Cr(001)/P4mm-PbTiO₃(001)/Cr(001) junction in short circuit, 17 cation planes thick, ending in TiO2, bcc Cr strained to fit the film, abrupt single-domain model by r²SCAN+rVV10 (remark: not checked against measurements) → out-of-plane strain in the film's middle (relative to the bulk at the same in-plane lattice) -1.4 %, mean out-of-plane polar cation-anion offset in the bulk 0.41 Å
4H-SiC (P63mc), F on C's site next to interstitial F, 4H polytype, charge +1, spin 1/2, on the quasi-cubic site of C, about C1 symmetry, nucleus: F with 2 Si at 1.76 to 1.80 Å, part of the defect, 2.95 Å from the atom with the most spin by DD-PBE0 on HSE06 geometries (remark: probably depends on the cell's size) → isotropic ¹⁹F hyperfine coupling a 881 MHz, axial ¹⁹F hyperfine coupling b (A∥ = a + 2b) -7.39 MHz, net spin on the atom (in its Voronoi cell) 0.031 electrons